Calculated properties

When an ordered monolayer of the phosphonic acid C18H39O3P (R-PO(OH)2 → RPO3H* + ½ H2, R = octadecyl) on bare θ-TaN(0001), Ta termination (packing density 3.36 molecules/nm², 1 per supercell) is calculated with rev-vdW-DF2 (remark: a packing that reacted further is lower, so the layer may not last), the number of gauche defects in the chains is 0 per cell, the mean molecule–substrate bond count is 3 per molecule and the average distance from the adsorbate's O to the surface Ta atoms it is bonded to is 2.27 Å. When the reaction MoO2(acac)2(g) + 4/3 BH3(g) → Mo(s) + 4/3 BH2OC(CH3)(CHC(CH3)(O))(g) + 10/3 CO(g) + 3 H2(g) (acac: acetylacetonate) is calculated with ωB97M-V with measured sublimation enthalpies (remark: this method missed its lab check), the 298 K reaction enthalpy is 0.71 eV. When the $\mathrm{O_{i}}$-$\mathrm{Zr_{La}}$ complex in A-La$_2$O$_3$ (charge +2, spin 1/2, about C1 symmetry, nucleus: O with 1 O at 1.33 Å, 1 Zr at 2.33 Å and 3 La at 2.57 to 2.97 Å, part of the defect and with the most spin) is calculated with hybrid DFT (HSE06) (remark: the sign means little, as η is near 1), the ¹⁷O C$_Q$ is 14.5 MHz and the asymmetry of the EFG tensor is 0.91. When the elementary step SiICH$_3$* → CH$_3$* + SiI* over silicon-terminated ZrSi$_2$(021) indexed with c < a < b is calculated with RPBE//rev-vdW-DF2 (remark: not checked against measurements), the surface reaction energy ΔE, each adsorbate in its own cell is -0.55 eV. We ran ωB97M-V/SMD//B3LYP-D4 with no outer waters on the aqueous conversion of [Ga(C2H3N3)2(OH)(H2O)3]²⁺ (octahedral, singlet, ligand bound by 2 ring N, protonated at ring N ×2) to [Ga(C2H3N3)2(OH)(H2O)2]²⁺ (trigonal bipyramidal, singlet, ligand bound by 2 ring N, protonated at ring N ×2) (balanced by liquid water; ligand, in any protonation state: 1,2,4-triazole) (remark: not checked against measurements) and found that its standard Gibbs energy difference (products − reactants) at 25 °C is 10.0 kJ/mol. When the F-for-O substitution in amorphous In-Ga oxide with 3 In to every 1 Ga (O site, d(O–In) = 2.15, 2.16, 2.17, 2.21 Å in the pristine structure) is calculated with HSE06 (relaxed in HSE06) (remark: a learned potential made the glass; not checked against measurements; one site in one model), the Fermi level, counted upwards from the conduction band minimum, at which the ion takes two electrons and parts into a neutral O vacancy and a distant ion (charge +1) is 0.92 eV. When the $\mathrm{H_{i}}$-$\mathrm{v_{N}}$ complex in beta-Si$_3$N$_4$ (3-coordinate N site, mean N–Si bond length 1.74 Å, spin-only moments 0 μB (charge 0) and 1 μB (charge -1), charge 0 in a higher-lying local minimum) is calculated with DFT (r2SCAN) (remark: one charge is never the lowest (negative U); such energies were too low in their lab check), the vertical luminescence energy for conduction-band electron capture, initial defect charge 0 is 0.42 eV, the vertical electron photoionization energy of the defect in charge state -1 is 3.21 eV, the vertical emission energy for radiative capture of a hole by the defect in charge state -1 is 1.78 eV and the Franck-Condon photoionization energy for hole release from charge 0 is 4.57 eV. We ran HSE06 ΔSCF on an O atom (bonded to 3 Hf at 2.06 to 2.26 Å; 4.0 Å from the defect's centre; 3.0 Å into the amorphous HfO2 from the interface) at a Ge dangling bond (backed by three Ge) with added Cl (charge 0; 0.2 Å into the amorphous HfO2 from the interface) in a stack of HfO$_2$-covered Ge(001) (remark: atoms' shifts narrowly missed their lab check; one small model of the interface; includes a wider rearrangement of the stack) and found that its ΔBE (O 1s, same atom, with defect minus without) is -0.29 eV. When a single indium adatom at an A-type step, with its square microfacet, on Cu(111) is calculated with transition-state theory on RPBE with r²SCAN+rVV10's prefactor (remark: the same calculation in r2SCAN+rVV10 missed its lab check on barriers; only a scale, as the barrier is under 3 kT), the single-path hop rate of a step-attached adatom along the step foot at 250 °C is 1.6e+11 s⁻¹ and the single-path hop rate of a step-attached adatom along the step foot at 400 °C is 2.8e+11 s⁻¹. We ran DFT (r2SCAN) on a single interstitial Ni atom in a-Al$_2$SiO$_5$ (q = 0, average of the lowest-energy sites of the cells) (remark: a learned potential made the glass) and found that its Bader partial charge of nickel is 0.03 e and its net spin moment is 0.0 μB. When the reaction Co(iPr-amd)2* → Co(CH3CH(CH3)NC(CH2)NCH(CH3)CH3)(iPr-amd)* + H* on Si-terminated CoSi2(111) precovered with 4.0 CH3 per nm² (1.49 nm² cell, iPr-amd: N,N'-diisopropylacetamidinate) is calculated with optB88-vdW//rev-vdW-DF2 (remark: the same calculation in rev-vdW-DF2 missed its lab check on clean surfaces' barriers), the energy barrier for the surface reaction from the adsorbed initial state is 1.33 eV and the E$_a$,app (from the gas-phase reactant) is -0.38 eV. We ran optB86b-vdW on r²SCAN geometries on $\mathrm{Be_{i}}$ diffusion in Hf (P6$_3$/mmc, hexagonal) (remark: not checked against measurements) and found that its formation energy of the highest transition state for Be migration, referenced to bulk Be is 2.65 eV. We ran hybrid DFT (HSE06) on $\mathrm{S_{i}}$ diffusion in cubic BAs (path: the lowest for long-range travel, charge 0) (remark: an unconfirmed saddle; not checked against measurements) and found that its migration energy barrier is 1.18 eV, its migration volume ΔV$_m$ = ∂E$_m$/∂P is 2.8 Å³, its strain derivative of the migration barrier for biaxial strain in the (001) plane (tensile positive), minimum over orientations is -53 meV/%, its biaxial strain sensitivity of the activation energy for migration, (001) plane, tension positive, signed maximum over orientations is -11 meV/%, its minimum strain derivative of the migration barrier over orientations, uniaxial stress along [110] (tensile strain positive) is -161 meV/% and its max. dE_m/dε over orientations (uniaxial stress ∥ [110], tensile ε > 0) is 151 meV/%. When the etch step *AlBr + HBr(g) → *AlBr-Br + H (on 1 N), where Br is shared with Al (HBr splitting its H-Br bond; once the site has reacted with 1 HBr) on clean AlN(10$\bar{1}$0) surface (0.93 nm² supercell) is calculated with HSE06-D3(BJ)//r²SCAN+rVV10 (remark: not checked against measurements), the adsorption energy ΔE$_{ads}$ of the unreacted species (more negative = more strongly bound) is -0.99 eV. We ran r²SCAN on HSE06 geometries on the $\mathrm{v_{Ga}}$-$\mathrm{Te_{P}}$ complex in GaP (charge +1, spin 3/2, about C3v symmetry, nucleus: Ga with 4 P at 2.35 to 2.36 Å, 2.35 Å from the atom with the most spin, mean of 6 alike) (remark: the ground state is unsure; the isotropic part lacks core polarization; in a test radical the isotropic part was over 25% off the all-electron value) and found that its Fermi contact term for ⁶⁹Ga is -18.2 MHz and its anisotropic part (A∥ − a$_{iso}$)/2 of the ⁶⁹Ga hyperfine interaction is 0.93 MHz. When S substituting for Ru at the (111) coherent twin boundary in Ru (Fm$\bar{3}$m, cubic) is calculated with DFT (r2SCAN) (remark: this method missed its lab check; the reference site may not be converged; a lower structure may be missing), the Δγ per 1% of sites (dilute random solution estimate) is 13.7 mJ/m².